Computed values

1. tetragonal Ba3Sn2O7 (space group #139): Boltzmann equation in r2SCAN share of the lattice thermal conductivity that is tunnelling between modes in r2SCAN at 300 K 5.46 %, ratio of the best direction's lattice thermal conductivity to the worst's at 300 K by the Boltzmann equation in r2SCAN 1.88, lattice thermal conductivity in its worst direction at 300 K by the Boltzmann equation in r2SCAN 3.32 W/(m K), mean width of the phonons, as a share of their frequency, in r2SCAN at 300 K 2.3 %, mean lattice thermal conductivity at 300 K by the Boltzmann equation in r2SCAN 5.28 W/(m K)
2. rhombohedral CdAlSbTe (space group #160): Boltzmann equation in r2SCAN share of the lattice thermal conductivity that is tunnelling between modes in r2SCAN at 300 K 0.46 %, ratio of the best direction's lattice thermal conductivity to the worst's at 300 K by the Boltzmann equation in r2SCAN 1.39, lattice thermal conductivity in its worst direction at 300 K by the Boltzmann equation in r2SCAN 7.09 W/(m K), mean width of the phonons, as a share of their frequency, in r2SCAN at 300 K 0.9 %, mean lattice thermal conductivity at 300 K by the Boltzmann equation in r2SCAN 8.92 W/(m K)
3. wolframite-type scandium orthotantalate: Boltzmann equation in r2SCAN share of the lattice thermal conductivity that is tunnelling between modes in r2SCAN at 300 K 4.09 %, ratio of the best direction's lattice thermal conductivity to the worst's at 300 K by the Boltzmann equation in r2SCAN 1.77, lattice thermal conductivity in its worst direction at 300 K by the Boltzmann equation in r2SCAN 6.74 W/(m K), mean width of the phonons, as a share of their frequency, in r2SCAN at 300 K 1.6 %, mean lattice thermal conductivity at 300 K by the Boltzmann equation in r2SCAN 9.44 W/(m K)
4. coesite (silicon(IV) oxide): Boltzmann equation in r2SCAN share of the lattice thermal conductivity that is tunnelling between modes in r2SCAN at 300 K 6.70 %, ratio of the best direction's lattice thermal conductivity to the worst's at 300 K by the Boltzmann equation in r2SCAN 1.67, lattice thermal conductivity in its worst direction at 300 K by the Boltzmann equation in r2SCAN 6.96 W/(m K), mean width of the phonons, as a share of their frequency, in r2SCAN at 300 K 1.2 %, mean lattice thermal conductivity at 300 K by the Boltzmann equation in r2SCAN 9.04 W/(m K); vs experiment: SiO2 (amorphous, fused quartz glass): thermal conductivity = 1.4 W/(m K)
5. monoclinic Ca2ScNbO6 (space group #14): Boltzmann equation in r2SCAN share of the lattice thermal conductivity that is tunnelling between modes in r2SCAN at 300 K 14.44 %, ratio of the best direction's lattice thermal conductivity to the worst's at 300 K by the Boltzmann equation in r2SCAN 1.11, lattice thermal conductivity in its worst direction at 300 K by the Boltzmann equation in r2SCAN 4.73 W/(m K), mean width of the phonons, as a share of their frequency, in r2SCAN at 300 K 2.4 %, mean lattice thermal conductivity at 300 K by the Boltzmann equation in r2SCAN 4.99 W/(m K)
6. monoclinic LaYO2(O2) (space group #8): Boltzmann equation in r2SCAN share of the lattice thermal conductivity that is tunnelling between modes in r2SCAN at 300 K 2.12 %, ratio of the best direction's lattice thermal conductivity to the worst's at 300 K by the Boltzmann equation in r2SCAN 1.36, lattice thermal conductivity in its worst direction at 300 K by the Boltzmann equation in r2SCAN 6.93 W/(m K), mean width of the phonons, as a share of their frequency, in r2SCAN at 300 K 1.9 %, mean lattice thermal conductivity at 300 K by the Boltzmann equation in r2SCAN 8.51 W/(m K)